RuWNiCuAl<sub>4</sub> (space group Fmm2, No. 42) by BLYP (remark: doubtful: it includes the strain energy of another functional's geometry) → alloy formation enthalpy from the Pmmm parent compounds Ru<sub>2</sub>NiCuAl<sub>4</sub> and W<sub>2</sub>NiCuAl<sub>4</sub> 11.76 meV/atom
RuW<sub>3</sub>Ni<sub>2</sub>Cu<sub>2</sub>Al<sub>8</sub> (space group Fmmm, No. 69) by PET-OMat-S (machine-learned potential) (remark: doubtful: the cell and its end members may not have kept one structure) → alloy formation enthalpy from the Pmmm parent compounds Ru<sub>2</sub>NiCuAl<sub>4</sub> and W<sub>2</sub>NiCuAl<sub>4</sub> 53.60 meV/atom